{"formula": "ordered Sc₀.₅In₀.₂₅Al₀.₂₅N", "sg": "P4/mmm", "xc": "DFT (LDA)", "theoretical band gap [eV]": 0.74}
{"formula": "Y6AsSb5", "sg": "C2/m", "case": "(010) surface, 6.4 Å film", "xc": "DFT-PBEsol", "vacuum work function [eV]": 4.07}